cinnabar-type mercury oxide, O-site Te (Te_O), 1 in every 12 substituted; HSE06+D3(BJ); calculated widest gap near the Fermi level: 1.851 eV; calculated gap between filled and empty levels: 1.851 eV; vs experimental value: undoped HgO (Pnma): band gap 2.21 eV (300 K)
Cr-Al compound Cr5Al (Cmmm), (100) surface plane, d_slab = 8.2 Å; PBEsol (remark: doubtful); surface energy: 2.97 J/m²
rubidium rhodium oxide Rb4RhO5 (I4), O-site F (F_O) (site 1 of 2), 1 in every 15 substituted; HSE06 (remark: doubtful); calculated widest gap near the Fermi level: 0.496 eV
Co-Pt-Ni compound Co2Pt2Ni5 (C2/m), (001) surface plane, d_slab = 10.8 Å; r2SCAN; surface energy: 2.20 J/m²
indium chromium oxide InCrO3 (R-3), (10-11) surface plane, d_slab = 8.6 Å; PBEsol; ionization energy: 4.68 eV
Ga3Al5P8 (R3m), neutral Al-on-P antisite (site 7 of 8), 48-atom cell, from the pure elements; HSE06 (remark: doubtful: it includes the strain energy of another functional's geometry); formation energy: 4.61 eV
calcium magnesium antimonide CaMgSb2, (100) film, ~9 Å thick ({100} of the parent tetragonal lattice); HISS; electron affinity: 3.52 eV
barium titanium oxide (BaTiO3) (C2/m), (100) surface plane, d_slab = 12.9 Å; HSE06; calculated smallest direct gap: 5.013 eV; vs experimental value: bulk BaTiO3 (tetragonal, P4mm): smallest direct gap 3.13 eV (single crystal, 298 K, from k^2 extrapolation, optical absorption edge)
calcium ruthenium cobalt silicide CaRuCoSi2 (I-4m2); HSE06; density of states within about 0.2 eV of the Fermi level: 0.401 states/eV per atom
tungsten molybdenum oxide W4MoO12 (I4/mmm); vdW-DF2; density of states within about 0.4 eV of the Fermi level: 0.379 states/eV per atom; spin polarisation near the Fermi level: -17.61 %; largest spin moment on one atom: 0.777 μB
cesium chromium selenide CsCrSe2 (R-3m); PBEsol; bulk modulus: 49 GPa
Co-Pt-Ni compound Co2Pt3Ni4 (C2/m), (100) surface plane, d_slab = 10.4 Å; r2SCAN; density of states within about 0.2 eV of the Fermi level: 0.827 states/eV per atom; spin polarisation near the Fermi level: -67.14 %; largest spin moment on one atom: 2.227 μB
Zr2Ta2Rh (I4/mmm), (101) surface, 9.7 Å film; HSE06 (remark: doubtful: it includes the strain energy of another functional's geometry); surface energy: 2.27 J/m²
boron monoselenide (BSe) (P-3m1), sheet, 2L; LDA; electron effective mass: 0.34 electron masses
Co-Au-Sn compound CoAuSn2 (P-3m1), Co-site Fe (Fe_Co), 1 in every 9 substituted; r2SCAN (remark: doubtful); net spin moment of the cell: 1.764 μB
Ti2TaC2N (P-3m1); PBEsol; density of states within about 0.4 eV of the Fermi level: 0.346 states/eV per atom